Computed values

NaIrF6 (R-3), +3% uniaxial strain along [1-100], other dimensions held
functional: DFT (r2SCAN)
remark: doubtful: the cells may be in different spin or electronic states, so their differences needn't come from the stated change; without LO-TO splitting
highest zone-center phonon frequency: 669 cm-1

CuSbTe (#31)
functional: DFT-PBEsol
remark: without LO-TO splitting
highest zone-center phonon frequency: 182 cm-1

ZrTi2Al4 intermetallic (#139)
functional: hybrid DFT (HSE06)
remark: without LO-TO splitting
highest zone-center phonon frequency: 414 cm-1

ZrMoNbN3 (P3m1)
functional: hybrid DFT (HSE06)
remark: without LO-TO splitting
highest zone-center phonon frequency: 587 cm-1

lanthanum lithium indium oxide (LaLi2InO4) (#164)
functional: r2SCAN+D3(BJ)-ATM
remark: without LO-TO splitting
highest zone-center phonon frequency: 897 cm-1

caesium tin iodide (#140)
functional: MACE-MPA-0 (machine-learned potential)
remark: without LO-TO splitting
highest zone-center phonon frequency: 106 cm-1

iron platinum (#129)
functional: DFT (r2SCAN)
remark: doubtful: it relaxed to a cell whose proportions differ from the given one's by over 8%; without LO-TO splitting
highest zone-center phonon frequency: 268 cm-1

ScLiO2 (P63/mmc)
functional: rigid-ion Morse (force field)
remark: without LO-TO splitting
highest zone-center phonon frequency: 1053 cm-1

HfTa2C2Si (#107), on the lattice of Ta2NbC2Si
functional: DFT (r2SCAN)
remark: without LO-TO splitting
highest zone-center phonon frequency: 654 cm-1

BaZnO2 (P3121), -3% uniaxial strain along [1-100], other dimensions held
functional: rigid-ion Morse (force field)
remark: without LO-TO splitting
highest zone-center phonon frequency: 757 cm-1

InSr2O3F (#129), on the lattice of Ba2InO3F
functional: DFT (r2SCAN)
remark: without LO-TO splitting
highest zone-center phonon frequency: 573 cm-1

MgHfCoGa intermetallic (#216), on the lattice of MgHfRhGa
functional: SevenNet-l3i5 (machine-learned potential)
remark: without LO-TO splitting
highest zone-center phonon frequency: 208 cm-1

Sr3GeO (#74)
functional: DFT (r2SCAN)
remark: without LO-TO splitting
highest zone-center phonon frequency: 349 cm-1

strontium calcium zirconium oxide (SrCaZr2O6) (#44), on the lattice of SrCaTi2O6
functional: MACE-MPA-0 (machine-learned potential)
remark: without LO-TO splitting
highest zone-center phonon frequency: 920 cm-1

Ag2SrGeS4 (#23)
functional: hybrid DFT (HSE06)
remark: without LO-TO splitting
highest zone-center phonon frequency: 398 cm-1

SbNbO4 (#36), -0.8% biaxial strain in the (001) plane
functional: PET-MAD-S 1.6+D3(BJ) (machine-learned potential)
remark: without LO-TO splitting
highest zone-center phonon frequency: 874 cm-1

ScMo5 intermetallic (#123)
functional: DFT-PBEsol
remark: without LO-TO splitting
highest zone-center phonon frequency: 261 cm-1

TaPd2 intermetallic (#71), -2.25% uniaxial strain along [001]
functional: PET-OMat-S (machine-learned potential)
remark: without LO-TO splitting
highest zone-center phonon frequency: 207 cm-1

HgMn3S2Se2 (#160)
functional: DFT (r2SCAN)
remark: not the ground state; without LO-TO splitting
highest zone-center phonon frequency: 308 cm-1

Si5CGe4 (#160), -3% uniaxial strain along [0001]
functional: SevenNet-l3i5 (machine-learned potential)
remark: without LO-TO splitting
highest zone-center phonon frequency: 710 cm-1

Mg6S5Se (#164)
functional: DFT (r2SCAN)
remark: without LO-TO splitting
highest zone-center phonon frequency: 395 cm-1

In2Mg intermetallic (#140)
functional: hybrid DFT (HSE06)
remark: without LO-TO splitting
highest zone-center phonon frequency: 289 cm-1

TaWS3Se (#156)
functional: r2SCAN+rVV10
remark: without LO-TO splitting
highest zone-center phonon frequency: 390 cm-1

AlIn3P2As2 (#38), +0.5% uniaxial strain along [001]
functional: PET-OMAD-S (machine-learned potential)
remark: without LO-TO splitting
highest zone-center phonon frequency: 363 cm-1